Computed values

Task: estimate the HSE result for Cu2Co3 (space group R-3m) (remark: doubtful: it includes the strain energy of another functional's geometry).
Answer: energy of formation 0.01 eV/atom

Q: What does rSCAN give for Hg2Li2SrP2 (space group R-3m) (remark: doubtful: it includes the strain energy of another functional's geometry)?
A: The energy of formation is -0.47 eV/atom.

Q: What does rVV10 give for AuCu3-type Pd3La?
A: The energy of formation is -0.81 eV/atom.

Task: estimate the r²SCAN+SOC result for V3Ta5N6 (space group C2/m).
Answer: energy of formation -1.06 eV/atom

Task: estimate the LDA result for ZnMg5S2Te4 (space group Cm) (remark: doubtful: it includes the strain energy of another functional's geometry).
Answer: energy of formation -0.93 eV/atom

Task: estimate the r²SCAN result for Ga2AlZnBa (space group Imm2).
Answer: energy of formation -0.41 eV/atom

Task: estimate the HSE result for SrHg2P2 (space group P-3m1) (remark: doubtful: it includes the strain energy of another functional's geometry).
Answer: energy of formation -0.43 eV/atom

Task: estimate the HSE result for InRb2Br4Cl (space group I4mm).
Answer: energy of formation -1.53 eV/atom

Task: estimate the PET-MAD-S 1.6+D3(BJ) (machine-learned potential) result for ordered SrTe0.25Se0.75 (space group Imma).
Answer: energy of formation -2.33 eV/atom

Task: estimate the LDA result for MgPtO3 (space group P6322) (remark: doubtful: it includes the strain energy of another functional's geometry).
Answer: energy of formation -1.56 eV/atom

Task: estimate the PET-OMat-S (machine-learned potential) result for NbSnPtSe6 (space group R3) (remark: doubtful: it includes the strain energy of another functional's geometry).
Answer: energy of formation -0.44 eV/atom

Q: What does HSE give for ZnAt2 (space group I-42d)?
A: The energy of formation is -0.92 eV/atom.

Q: What does r²SCAN give for AlSbSSe3 (space group P1)?
A: The energy of formation is -0.49 eV/atom.

Task: estimate the HSE result for BaYSe2H (space group P4/mmm).
Answer: energy of formation -1.77 eV/atom

Q: What does r²SCAN+D3(BJ) give for Sn2VSSe5 (space group P3m1) (remark: doubtful: it includes the strain energy of another functional's geometry)?
A: The energy of formation is -0.55 eV/atom.

Q: What does HSE06+D3(BJ) give for Si3H10Cl2N2O4 (space group P-1) (remark: doubtful: the cell isn't fully relaxed)?
A: The energy of formation is -0.18 eV/atom.